First-principles data

SrCuSb₂O₅ (space group P3̄1m, no. 162) was studied in r2SCAN meta-GGA, where its density equals 5.48 g/cm³, its energy above competing phases equals 156 meV/atom, its cohesive energy equals 4.44 eV/atom and its states at Fermi level equals 0.11 per eV per atom.
Within r2SCAN meta-GGA, BaMg₃O₄ (space group P4/nmm, no. 129) is found to have a density of 4.52 g/cm³, an energy above competing phases of 43 meV/atom and a cohesive energy of 5.19 eV/atom.
Within r2SCAN+rVV10, CoGaSb₂ (space group P1, no. 1) is found to have a density of 7.42 g/cm³, an energy above competing phases of 104 meV/atom, a cohesive energy of 3.48 eV/atom and a states at Fermi level of 0.18 per eV per atom.
Ta2Ir5Si (space group Cmc21) was studied in r2SCAN meta-GGA, where its density equals 18.76 g/cm³, its energy above competing phases equals 98 meV/atom, its cohesive energy equals 7.71 eV/atom and its states at Fermi level equals 0.30 per eV per atom.
Within r2SCAN+rVV10, Li₂GaAlTe₄ (space group I4̄, no. 82) is found to have a density of 4.36 g/cm³, an energy above competing phases of 1 meV/atom and a cohesive energy of 3.27 eV/atom.
AlHfF7 (space group P21/c) was studied in r2SCAN+rVV10, where its density equals 5.51 g/cm³ and its cohesive energy equals 5.87 eV/atom.
Cr₆Ga₂GeCN₂ (space group Cmcm, no. 63) was studied in r2SCAN meta-GGA, where its density equals 6.71 g/cm³, its energy above competing phases equals 36 meV/atom, its cohesive energy equals 4.28 eV/atom and its states at Fermi level equals 0.42 per eV per atom.
In experiments on Ni2NbSn (Fm-3m), the density is 9.34 g/cm³ (AlCu2Mn type, powder, X-ray density). Within r2SCAN meta-GGA, full-Heusler Ni₂NbSn is found to have a density of 9.40 g/cm³, an energy above competing phases of 88 meV/atom, a cohesive energy of 4.95 eV/atom and a states at Fermi level of 0.51 per eV per atom.